First-principles data

Calculations on the gas-phase reaction In(CF3)Cl2 → In(CF3)Cl + Cl with CCSD(T)//PBE0-D3(BJ) (remark: not checked against measurements) yield a bond dissociation enthalpy at 298 K of 361.0 kJ/mol. Calculations on the gas-phase reaction Li(triaz) → Li + triaz (triaz: 1,3-diisopropyltriazenido) with ωB97M-V//PBE0-D3(BJ) (remark: not checked against measurements; unsure, as CCSD(T) disagrees) yield a bond dissociation enthalpy at 298 K of 373.7 kJ/mol, a Gibbs energy of reaction at 298 K and 1 bar of 334 kJ/mol, a Gibbs energy of reaction at 500 K and 1 bar of 307 kJ/mol and a Gibbs energy of reaction at 700 K and 1 bar of 280 kJ/mol. Calculations on the gas-phase reaction MoH5 → MoH4 + H with ωB97M(2)//PBE0-D3(BJ) (remark: not checked against measurements) yield a bond dissociation enthalpy at 298 K of 215.3 kJ/mol. Calculations on the gas-phase reaction PtMe2(cod) → PtMe(cod) + Me (cod: 1,5-cyclooctadiene) with PBE0-D3(BJ) (remark: not checked against measurements) yield a bond dissociation enthalpy at 298 K of 292.3 kJ/mol and a reaction entropy at 298 K and 1 bar of 178 J/(mol K). With PBE0-D3(BJ), we obtain for the gas-phase reaction Se(SiH3)Cl → SeCl + SiH3 a bond dissociation enthalpy at 298 K of 288.1 kJ/mol and a reaction entropy at 298 K and 1 bar of 141 J/(mol K). Calculations on the gas-phase reaction BaI2 → BaI + I with CCSD(T)//PBE0-D3(BJ) (remark: not checked against measurements) yield a bond dissociation enthalpy at 298 K of 354.8 kJ/mol. With ωB97M(2)//PBE0-D3(BJ), we obtain for the gas-phase reaction B(NH2)2(NMe2) → B(NH2)(NMe2) + NH2 (remark: not checked against measurements) a bond dissociation enthalpy at 298 K of 518.5 kJ/mol. With PBE0-D3(BJ), we obtain for the gas-phase reaction BH2(nPr) → BH2 + nPr (remark: not checked against measurements) a bond dissociation enthalpy at 298 K of 419.7 kJ/mol and a reaction entropy at 298 K and 1 bar of 167 J/(mol K). With ωB97M(2)//PBE0-D3(BJ), we obtain for the gas-phase reaction Ba(iPr-fmd)2 → Ba(iPr-fmd) + iPr-fmd (iPr-fmd: N,N'-diisopropylformamidinato) (remark: not checked against measurements) a bond dissociation enthalpy at 298 K of 403.4 kJ/mol. With PBE0-D3(BJ), we obtain for the gas-phase reaction Ga(NEt2)3 → Ga(NEt2)2 + NEt2 (remark: not checked against measurements) a bond dissociation enthalpy at 298 K of 290.9 kJ/mol and a reaction entropy at 298 K and 1 bar of 211 J/(mol K). With PBE0-D3(BJ), we obtain for the gas-phase reaction MgCl(NH2) → MgCl + NH2 (remark: not checked against measurements) a bond dissociation enthalpy at 298 K of 327.8 kJ/mol and a reaction entropy at 298 K and 1 bar of 139 J/(mol K). Calculations on the gas-phase reaction GeI4 → GeI3 + I with ωB97M-V//PBE0-D3(BJ) yield a bond dissociation enthalpy at 298 K of 206.1 kJ/mol, a Gibbs energy of reaction at 298 K and 1 bar of 160 kJ/mol, a Gibbs energy of reaction at 500 K and 1 bar of 127 kJ/mol and a Gibbs energy of reaction at 700 K and 1 bar of 95 kJ/mol. With PBE0-D3(BJ), we obtain for the gas-phase reaction InCl2(Me-amd) → InCl(Me-amd) + Cl (Me-amd: N,N'-dimethylacetamidinato) (remark: not checked against measurements) a bond dissociation enthalpy at 298 K of 389.3 kJ/mol and a reaction entropy at 298 K and 1 bar of 135 J/(mol K). Calculations on the gas-phase reaction Mn(MeCp)(CO)3 → Mn(CO)3 + MeCp with ωB97M-V//PBE0-D3(BJ) (remark: not checked against measurements; unsure, as CCSD(T) disagrees; a ground state's spin is unsure) yield a bond dissociation enthalpy at 298 K of 451.3 kJ/mol, a Gibbs energy of reaction at 298 K and 1 bar of 379 kJ/mol, a Gibbs energy of reaction at 500 K and 1 bar of 329 kJ/mol and a Gibbs energy of reaction at 700 K and 1 bar of 279 kJ/mol. With r2SCAN-D4//PBE0-D3(BJ), we obtain for the gas-phase reaction AsH3 → AsH2 + H a bond dissociation enthalpy at 298 K of 303.2 kJ/mol. Calculations on the gas-phase reaction As(tBu)Cl2 → AsCl2 + tBu with ωB97M-V//PBE0-D3(BJ) yield a bond dissociation enthalpy at 298 K of 240.2 kJ/mol, a Gibbs energy of reaction at 298 K and 1 bar of 180 kJ/mol, a Gibbs energy of reaction at 500 K and 1 bar of 140 kJ/mol and a Gibbs energy of reaction at 700 K and 1 bar of 100 kJ/mol. With r2SCAN-D4//PBE0-D3(BJ), we obtain for the gas-phase reaction SiH3(NEt2) → SiH3 + NEt2 (remark: not checked against measurements) a bond dissociation enthalpy at 298 K of 331.2 kJ/mol. Calculations on the gas-phase reaction TaF2(OH)3 → TaF2(OH)2 + OH with ωB97M-V//PBE0-D3(BJ) (remark: not checked against measurements) yield a bond dissociation enthalpy at 298 K of 476.7 kJ/mol, a Gibbs energy of reaction at 298 K and 1 bar of 427 kJ/mol, a Gibbs energy of reaction at 500 K and 1 bar of 393 kJ/mol and a Gibbs energy of reaction at 700 K and 1 bar of 360 kJ/mol. Calculations on the gas-phase reaction CCl → C + Cl with r2SCAN-D4//PBE0-D3(BJ) yield a bond dissociation enthalpy at 298 K of 419.6 kJ/mol. With ωB97M(2)//PBE0-D3(BJ), we obtain for the gas-phase reaction Hf(tBu)(NMe2)3 → Hf(NMe2)3 + tBu (remark: not checked against measurements) a bond dissociation enthalpy at 298 K of 291.3 kJ/mol. Calculations on the gas-phase reaction BH2(OEt) → BH2 + OEt with ωB97M(2)//PBE0-D3(BJ) (remark: not checked against measurements) yield a bond dissociation enthalpy at 298 K of 590.2 kJ/mol. Calculations on the gas-phase reaction AsI3 → AsI2 + I with ωB97M-V//PBE0-D3(BJ) yield a bond dissociation enthalpy at 298 K of 164.4 kJ/mol, a Gibbs energy of reaction at 298 K and 1 bar of 123 kJ/mol, a Gibbs energy of reaction at 500 K and 1 bar of 94 kJ/mol and a Gibbs energy of reaction at 700 K and 1 bar of 65 kJ/mol. With ωB97M(2)//PBE0-D3(BJ), we obtain for the gas-phase reaction InPhCl2 → InCl2 + Ph (remark: not checked against measurements) a bond dissociation enthalpy at 298 K of 310.6 kJ/mol. Calculations on the gas-phase reaction Te(tBu)2 → Te(tBu) + tBu with CCSD(T)//PBE0-D3(BJ) (remark: spin-orbit coupling is treated only roughly) yield a bond dissociation enthalpy at 298 K of 201.4 kJ/mol. With ωB97M(2)//PBE0-D3(BJ), we obtain for the gas-phase reaction InCl3(NMe3) → InCl3 + NMe3 (remark: this method missed its lab check) a bond dissociation enthalpy at 298 K of 155.2 kJ/mol. Calculations on the gas-phase reaction PbMe → Pb + Me with CCSD(T)//PBE0-D3(BJ) (remark: spin-orbit coupling is treated only roughly) yield a bond dissociation enthalpy at 298 K of 140.9 kJ/mol. Calculations on the gas-phase reaction SiH → Si + H with CCSD(T)//PBE0-D3(BJ) yield a bond dissociation enthalpy at 298 K of 297.3 kJ/mol. With ωB97M(2)//PBE0-D3(BJ), we obtain for the gas-phase reaction Ga(Me-amd)3 → Ga(Me-amd)2 + Me-amd (Me-amd: N,N'-dimethylacetamidinato) (remark: not checked against measurements) a bond dissociation enthalpy at 298 K of 364.2 kJ/mol. Calculations on the gas-phase reaction CoCl(CO)4 → Co(CO)4 + Cl with ωB97M(2)//PBE0-D3(BJ) (remark: a ground state's spin is unsure) yield a bond dissociation enthalpy at 298 K of 251.8 kJ/mol. With PBE0-D3(BJ), we obtain for the gas-phase reaction TiCl2(NMe2)2 → TiCl2(NMe2) + NMe2 (remark: not checked against measurements) a bond dissociation enthalpy at 298 K of 296.0 kJ/mol and a reaction entropy at 298 K and 1 bar of 185 J/(mol K). With PBE0-D3(BJ), we obtain for the gas-phase reaction ScCp2(SMe) → ScCp2 + SMe (remark: not checked against measurements) a bond dissociation enthalpy at 298 K of 338.5 kJ/mol and a reaction entropy at 298 K and 1 bar of 183 J/(mol K). Calculations on the gas-phase reaction Pd(iPrCp)2 → Pd(iPrCp) + iPrCp with r2SCAN-D4//PBE0-D3(BJ) (remark: not checked against measurements; a ground state's spin is unsure) yield a bond dissociation enthalpy at 298 K of 262.2 kJ/mol.